DFT results

Q: What does r²SCAN+rVV10 give for the reaction C2H5O* + H2 → EtOH + H* at a full inhibitor layer of ethanol (bound by EtOH + OH* → C2H5O* + H2O; 5.9 per nm²) on amorphous HfO₂ surface with an OH density of 6.7 nm⁻² (simulation cell cross-section 1.19 nm²) (remark: one patch of a glass that a learned potential made; the reference surface relaxed to a lower form)?
A: The Bader charge of the reacting Hf atom at the transition state is 2.69 e and the Bader charge of the reacting O atom at the transition state is -1.19 e.